Simulation summary

| Crystal | Case | Functional | Remark | Substrate deformation energy E_def,sub [eV] | Adsorbate preparation energy [eV] | E_int between the deformed adsorbate and surface [eV] | Nonlocal correlation contribution to the adsorption energy (dispersion) [eV] |
|---|---|---|---|---|---|---|---|
| PhSH adsorbed on bare Mo(110) | coverage 0.89 per nm², intact | r2SCAN+rVV10 | at best metastable, as a reacted form is lower in r2SCAN+rVV10 | 0.36 | 1.56 | -5.72 | -0.84 |